Computed values

Q: What does r²SCAN+U give for trigonal manganese dichloride (MnCl₂) (space group P3̄m1)?
A: The heat of formation is -1.6 eV/atom.
As measured, MnCl2 (R-3m) has a formation enthalpy of -482.4 kJ/mol (298 K).

Q: What does our DFT code (PBEsol) give for SiO2: α-quartz with 1 C and 3 N added, and 2 O removed, structure f84983?
A: The E − E_start is -0.11 eV.

Task: estimate the r²SCAN result for rhombohedral TiMgN₂ (space group R3̄m).
Answer: mean sound velocity (Debye average) 6.94 km/s, highest acoustic velocity v_max over all propagation directions 10.90 km/s, speed of the slowest acoustic mode in its slowest direction 5.55 km/s, polycrystalline acoustic impedance 43.5 MRayl and Cahill minimum thermal conductivity κ_min at 300 K 1.71 W/m·K

Q: What does r²SCAN give for tetragonal MnThGe₃ (space group I4mm)?
A: The net spin moment is 0.3 μ_B/atom.

Task: estimate the HSE06 defect energies in mass action result for 10^17.68 cm⁻³ Cd-doped GaSe from growth at 900 °C and anion share 0.77.
Answer: common logarithm of the number of holes per cubic centimeter 16.12 and μ − μ_sat -0.0352 eV

Q: What does r²SCAN+U give for monoclinic vanadyl molybdate (VMoO₅) (space group Cm)?
A: The calculated minimum direct band gap is 1.23 eV.
Experimentally, VMoO5 (P4/n) has an optical gap of 0.9 eV (direct allowed extrapolation, lower of two edges, photoacoustic spectroscopy).

Q: What does r²SCAN+rVV10 give for orthorhombic aluminum oxide chloride (AlOCl) (space group Pmmn)?
A: The hole self-trapping energy is 0.77 eV and the energy of the self-trapped hole level above the valence band maximum is 2.45 eV.

Task: estimate the VASP (PBEsol with hybrid band edges) result for GaAs, doped with 10^18 cm⁻³ Zn, grown at 875 °C with anion share 0.45.
Answer: common logarithm of the number of holes per cubic centimeter 17.93, acceptor ionization energy 0.0223 eV, base-10 logarithm of the equilibrium solubility in cm⁻³ 19.98 and μ − μ_sat -0.912 eV

Q: What does RPBE harmonic vibrations give for a stack of Ag₃Cu on platinum on gold (111) at 190 °C under a strain of −0.2%?
A: The M–CO stretching frequency of atop CO is 394 cm^-1 and the atop CO C-O stretch is 2018 cm^-1.

Q: What does r²SCAN+rVV10 give for the (001) surface of BaCdO2 (space group Pnma)?
A: The surface formation energy is 1.1 J/m2.

Q: What does r²SCAN give for tetragonal Ga₂IrLaGe(112) (space group I4mm)?
A: The ΔE_C* (functional used in this run) is 2.90 eV.

Q: What does band alignment in G0W0 (on r²SCAN's bands) give for monoclinic ZrAu₂Br₆(001) (space group C2/m)?
A: The G0W0 ionization potential is 7.12 eV and the E_vac − E_CBM (G0W0, most stable face) is 4.43 eV.